Simulation summary

## MgAgP2O7 (C2)
r2SCAN meta-GGA results
avg. Bader vol. (Ag): 15.7 Å3
avg. Bader vol. (Mg): 4.7 Å3
avg. Bader vol. (P): 2.8 Å3
avg. Bader vol. (O): 14.2 Å3

## HfNpSe4 (Imma)
r2SCAN+rVV10 results
m*h,b: 1.5 m_0
hole effective mass along the c axis: 2.2 m_0
hole effective mass along [100]: 3.2 m_0

## WSc2C2 (C2/c)
r2SCAN meta-GGA results
electric field gradient Vzz at W: -28.2 ×10²¹ V/m²
asymmetry parameter of the electric field gradient at W: 0.49
electric field gradient Vzz at C: 1.30 ×10²¹ V/m²
asymmetry parameter of the electric field gradient at C: 0.58

## FeRbBr3 (P-1)
r2SCAN+U+rVV10 results
formation enthalpy: -1.29 eV per atom

## Bi3Al2Cs3 (P21/m)
r2SCAN+rVV10 results
average QTAIM charge of Cs: 0.69 e
average QTAIM charge of Al: 1.36 e
average QTAIM charge of Bi: -1.60 e

## GaPbRbF6 (P312)
r2SCAN shifted to the HSE06 gap results
n∞: 1.50
high-frequency dielectric constant: 2.24
refractive index at 589 nm: 1.51
double refraction at long wavelengths: 0.035
refractive-index anisotropy at 589 nm: 0.035
Abbe's number: 47

## SnHfBiO6 (P42nm)
r2SCAN meta-GGA results
Bi 6s PDOS per atom integrated over occupied states: 1.5
barycentre of the filled part of the Bi 6s band referenced to the Fermi energy: -8.75 eV
Bi 6p PDOS per atom integrated over occupied states: 1.2
barycentre of the filled part of the Bi 6p band referenced to the Fermi energy: -4.91 eV
Hf 5d PDOS per atom integrated over occupied states: 1.6
barycentre of the filled part of the Hf 5d band referenced to the Fermi energy: -4.21 eV

## RhW4Ta5 (P4/mmm)
r2SCAN meta-GGA results
bare Drude plasma energy: 5.08 eV
smallest eigenvalue of the unscreened plasma frequency tensor: 4.23 eV
lowest plasmon frequency: 23.54 eV
negative of the ratio of the real to the imaginary part of the permittivity at 633 nm: 0.26
fraction of incident sunlight absorbed by an opaque specimen: 36 %
luminous transmittance T_lum for a 10 nm thin film: 23 %

## RbFeC2O6 (R-3)
r2SCAN + SOC results
magnetocrystalline anisotropy K: 0.026 MJ/m³
magnetic anisotropy energy (MAE): 0.021 meV per magnetic atom

## Zn2Ag5Cu (Amm2)
r2SCAN meta-GGA results
PDOS(EF) of copper 3d orbitals per eV per atom of Cu: 0.075
PDOS(EF) of silver 4d orbitals per eV per atom of Ag: 0.036
PDOS(EF) of zinc 3d orbitals per eV per atom of Zn: 0.004

## SrAu3Ge (I4mm)
r2SCAN meta-GGA results
density of states at the Fermi level with spin-orbit coupling: 0.39 per eV per atom

## GaCuTe4Cl4 (P21/c)
r2SCAN+rVV10 results
tellurium 5s band centre (filled states only, valence band top at zero): -11.46 eV
Te 5p PDOS per atom integrated over occupied states: 4.0
tellurium 5p band centre (filled states only, valence band top at zero): -3.16 eV
Cl 3p PDOS per atom integrated over occupied states: 5.4
chlorine 3p band centre (filled states only, valence band top at zero): -3.70 eV

## InRhDy (P-62m)
r2SCAN meta-GGA results
incompressibility: 109 GPa

## AlMnY3S7 (P63)
r2SCAN meta-GGA results
average electron effective mass: 2.20 m_0

## MoCrFe (Imma)
r2SCAN meta-GGA results
average QTAIM charge of Mo: 0.25 e
average QTAIM charge of Cr: 0.15 e
average QTAIM charge of Fe: -0.39 e

## K3TbGe3O10H2 (Pnma)
r2SCAN meta-GGA results
hole effective mass along the c axis: 9.6 m_0
hole effective mass along [100]: 22 m_0
m*h,b: 42 m_0